SnCuSi<sub>2</sub>O<sub>6</sub> (C2/c, monoclinic) by SCAN (remark: doubtful: it includes the strain energy of another functional's geometry) => E<sub>f</sub> -2.23 eV atom⁻¹
ordered Ge<sub>0.5</sub>Sn<sub>1.5</sub>ZnO<sub>3</sub> (P4mm, tetragonal) by r2SCAN+rVV10 => E<sub>f</sub> -1.29 eV atom⁻¹
In<sub>3</sub>Sn<sub>2</sub> (Fmmm, orthorhombic) by PBEsol => E<sub>f</sub> 0.00 eV atom⁻¹
Mo<sub>2</sub>C (Fd-3m, cubic) by RPBE (remark: doubtful: it includes the strain energy of another functional's geometry) => E<sub>f</sub> -0.11 eV atom⁻¹ [lab value: Mo2C (β, hexagonal, P63/mmc): formation enthalpy -46 kJ/mol (298 K)]
K2ZnVO4 (Cmc21) by PBE+U => E<sub>f</sub> -2.08 eV atom⁻¹
Ba4Zr3TaO12 (Im-3m) by PBE => E<sub>f</sub> -3.21 eV atom⁻¹
LaBiAl<sub>2</sub>O<sub>6</sub> (P4/nbm, tetragonal) by r²SCAN (remark: doubtful: it includes the strain energy of another functional's geometry) => E<sub>f</sub> -2.92 eV atom⁻¹
AsGaSe<sub>2</sub>Te (R3m, rhombohedral) by rev-vdW-DF2 => E<sub>f</sub> -0.17 eV atom⁻¹
TiTaGe<sub>2</sub> (Pmm2, orthorhombic) by PET-OMAD-S (machine-learned potential) => E<sub>f</sub> -0.37 eV atom⁻¹
CrGa2O4 (Fd-3m) by r²SCAN (remark: not the ground state; doubtful: it includes the strain energy of another functional's geometry) => E<sub>f</sub> -1.89 eV atom⁻¹
W<sub>2</sub>MoSi<sub>6</sub> (C222, orthorhombic) by r²SCAN => E<sub>f</sub> -0.31 eV atom⁻¹
Bi<sub>2</sub>MnFeO<sub>6</sub> (R3, rhombohedral) by PBEsol => E<sub>f</sub> -1.40 eV atom⁻¹
HfGeSiTe<sub>6</sub> (P2, monoclinic) by MACE-MPA-0 (machine-learned potential) => E<sub>f</sub> -0.05 eV atom⁻¹
AlTa (P3m1, trigonal) by TPSS (remark: doubtful: it includes the strain energy of another functional's geometry) => E<sub>f</sub> -0.01 eV atom⁻¹ [lab value: AlTa (phase not stated): formation enthalpy -19.2 kcal/mol (298 K)]
ordered Sn<sub>1.5</sub>Si<sub>1.5</sub>C<sub>2</sub> (P1, triclinic) by PBEsol => E<sub>f</sub> 0.57 eV atom⁻¹
NbTa (Pm-3m) by LDA => E<sub>f</sub> 0.00 eV atom⁻¹
PbCaTi<sub>2</sub>O<sub>6</sub> (P4/mmm, tetragonal) by PBE => E<sub>f</sub> -2.65 eV atom⁻¹
CaSbI (Fmmm, orthorhombic) by PBE => E<sub>f</sub> -0.87 eV atom⁻¹
Pb3HfZr2O9 (P4/mmm) by SevenNet-l3i5 (machine-learned potential) => E<sub>f</sub> -2.43 eV atom⁻¹
ordered AlAs<sub>0.6</sub>Sb<sub>0.4</sub> (Imm2, orthorhombic) by PBE => E<sub>f</sub> -0.34 eV atom⁻¹
Cu3As (P63/mmc) by AM05 (remark: doubtful: it includes the strain energy of another functional's geometry) => E<sub>f</sub> 0.13 eV atom⁻¹ [lab value: Cu3As (phase not stated): formation enthalpy -11.7 kJ/mol (298 K)]
PbSrZr<sub>2</sub>O<sub>6</sub> (Amm2, orthorhombic) by LDA => E<sub>f</sub> -3.25 eV atom⁻¹
tetragonal NaNbO3 (P4/mbm) by r²SCAN => E<sub>f</sub> -2.78 eV atom⁻¹ [lab value: NaNbO3 (Pbcm): formation enthalpy -2.7277 eV/atom (298 K)]
MnFePt<sub>6</sub> (Fm-3m, cubic) by PBEsol (remark: doubtful: it includes the strain energy of another functional's geometry) => E<sub>f</sub> -0.23 eV atom⁻¹